GaN (P63mc), Se on N's site at the I2 stacking fault on (0001), charge +1 by PBEsol on r2SCAN geometries (remark: not checked against measurements) => dopant segregation energy at the site closest to the fault plane, taken from the side of the polar fault with the lower dopant energy, negative values meaning segregation is favored 0.016 eV, minimum segregation energy over sites near the planar fault, for the side of the polar fault on which the defect has the lower energy, negative if bound to the fault -0.014 eV
Ti (P6_3/mmc, no. 194), B interstitial at the (0001) I2 stacking fault by PBEsol on r2SCAN geometries (remark: not checked against measurements; the reference site may not be converged) => segregation energy at the lowest-energy site in the fault (negative = bound) -0.426 eV
Ru (P6_3/mmc, no. 194), In replacing Ru at the I_1 fault, (0001) plane, by r²SCAN (remark: not checked against measurements; the reference site may not be converged) => E_seg at the site nearest the fault plane, negative for binding -0.550 eV
SiC (P6_3mc, no. 186), one Se atom in place of Si at a (4,4) stacking fault (quadruple Shockley type) on the (0001) plane, polytype 4H, Zhdanov numbers along the outward normal of the Si face, net charge 0 by HSE06 on r2SCAN geometries (VASP) (remark: not checked against measurements; a lower structure may be missing) => segregation energy E_seg from a cubic site in the bulk to the site nearest the stacking-fault plane (negative values indicate attraction) 0.208 eV, energy of segregation from the cubic site of the bulk crystal to the preferred site close to the fault (negative when bound) -0.039 eV
GaSb (F-43m), Se on Sb's site at the coherent twin boundary on (111), a rotation twin, charge +1 by HSE06 on r2SCAN geometries (remark: not checked against measurements) => dopant segregation energy at the site closest to the fault plane, taken from the side of the polar fault with the lower dopant energy, negative values meaning segregation is favored -0.012 eV
Si (P6_3/mmc, no. 194), Al substituting for Si at the I3-type (T2) stacking fault on the (0001) plane, q = -1 by PBEsol on rescaled r2SCAN geometries (VASP) (remark: not checked against measurements) => E_seg at the site nearest the fault plane, negative for binding 0.023 eV, segregation energy at the lowest-energy site near the fault (negative = bound) 0.022 eV
W (Im-3m, no. 229), calcium on the tungsten sublattice at the γ_us configuration for (112) slip by 1/2[11-1] by r²SCAN (remark: not checked against measurements) => E_seg at the site nearest the fault plane, negative for binding -1.063 eV
Pt (Fm-3m, no. 225), vanadium replacing platinum at the intrinsic stacking fault on the (111) plane by PBEsol on r2SCAN geometries (remark: not checked against measurements; this method finds another magnetic state) => E_seg at the site nearest the fault plane, negative for binding -0.005 eV, segregation energy at the lowest-energy site near the fault (negative = bound) -0.030 eV
Cu (Fm-3m, no. 225), Cu-site Al at the (111) ESF by PBEsol on r2SCAN geometries (remark: not checked against measurements) => E_seg at the site nearest the fault plane, negative for binding -0.054 eV, segregation energy at the lowest-energy site near the fault (negative = bound) -0.054 eV
Rh (Fm-3m, no. 225), gold on the rhodium sublattice at the γ_us configuration for (111) slip by 1/6[11-2] by RPBE on r2SCAN geometries (remark: not checked against measurements) => E_seg at the site nearest the fault plane, negative for binding -0.162 eV
Ir (Fm-3m, no. 225), indium on an iridium site at a coherent twin boundary (CTB) on (111) by r²SCAN (remark: not checked against measurements) => E_seg at the site nearest the fault plane, negative for binding -0.136 eV
Ag_Si in δ-Ni2Si(100) (Ni termination, depth 3.1 Å), c > a > b cell setting by BEEF-vdW on rescaled rev-vdW-DF2 geometries (remark: the same calculation in rev-vdW-DF2 missed its lab check on pure metals) => impurity segregation energy, E(this site) − E(same site type 3.5 Å deep) 0.02 eV
InAs (F-43m, no. 216), substitutional Ca on the In sublattice at an anti-phase boundary on (110), after a lateral shift from the ideal structure, charge state -1 by HSE06 on r2SCAN geometries (remark: not checked against measurements; the reference site may not be converged) => E_seg at the site nearest the fault plane, negative for binding 0.747 eV, segregation energy at the lowest-energy site near the fault (negative = bound) -0.141 eV
ScAl3 (Pm-3m, no. 221), Hf replacing Sc at an intrinsic superlattice stacking fault with (111) fault plane, R = 1/3[-1-12] by PBEsol on r2SCAN geometries (remark: not checked against measurements) => E_seg at the site nearest the fault plane, negative for binding 0.078 eV, segregation energy at the lowest-energy site near the fault (negative = bound) 0.013 eV
substitutional Ag at the Co site 0.1 Å below the Co/Si-terminated CoSi(100) surface by rev-vdW-DF2 (remark: this method missed its lab check on pure metals) => impurity segregation energy, E(this site) − E(same site type 4.3 Å deep) -2.18 eV
Ge (Fd-3m, no. 227), titanium on a germanium site at a coherent twin boundary (CTB) on (111), q = 0 by HSE06 on r2SCAN geometries (VASP) (remark: not checked against measurements) => E_seg at the site nearest the fault plane, negative for binding -0.093 eV
Mo (Im-3m, no. 229), sulfur on the molybdenum sublattice at the γ_us configuration for (110) slip by 1/2[1-11] by RPBE on r2SCAN geometries (remark: not checked against measurements; the reference site may not be converged) => E_seg at the site nearest the fault plane, negative for binding -1.085 eV
ZnTe (F-43m, no. 216), As_Te at the ISF on the (111) plane, q = -1 by PBEsol on r2SCAN geometries (remark: not checked against measurements) => dopant segregation energy at the site closest to the fault plane, taken from the side of the polar fault with the lower dopant energy, negative values meaning segregation is favored 0.042 eV, minimum segregation energy over sites near the planar fault, for the side of the polar fault on which the defect has the lower energy, negative if bound to the fault 0.023 eV
BN (F-43m, no. 216), Be_B at the ISF on the (111) plane, q = -1 by r²SCAN (remark: not checked against measurements) => dopant segregation energy at the site closest to the fault plane, taken from the side of the polar fault with the lower dopant energy, negative values meaning segregation is favored -0.055 eV
Al_Ti in Ti5Si3(0001) (Si/Ti-terminated, site depth 0.2 Å) by BEEF-vdW on rescaled rev-vdW-DF2 geometries (remark: the same calculation in rev-vdW-DF2 missed its lab check on pure metals; reference state: run without spin, though it may be magnetic) => impurity segregation energy, E(this site) − E(same site type 5.1 Å deep) -1.09 eV
AlP (F-43m, no. 216), As_P at the ISF on the (111) plane, q = 0 by HSE06 on r2SCAN geometries (VASP) (remark: not checked against measurements) => E_seg at the site nearest the fault plane, negative for binding -0.004 eV
Al (Fm-3m), Cu on Al's site at the top of the slip by 1/6[11-2] on (111) by RPBE on r2SCAN geometries (remark: not checked against measurements) => E_seg at the site nearest the fault plane, negative for binding 0.015 eV, segregation energy at the lowest-energy site near the fault (negative = bound) -0.018 eV
MoSi2 (I4/mmm, no. 139), As substituting for Si at the (110) stacking fault, R = 1/4[1-11] by PBEsol on r2SCAN geometries (remark: not checked against measurements) => E_seg at the site nearest the fault plane, negative for binding 0.239 eV, segregation energy at the lowest-energy site near the fault (negative = bound) 0.041 eV
InN (P6_3mc, no. 186), Bi replacing N at the I_1 fault, (0001) plane,, q = 0 by HSE06 on r2SCAN geometries (remark: not checked against measurements) => E_seg at the site nearest the fault plane, negative for binding -0.129 eV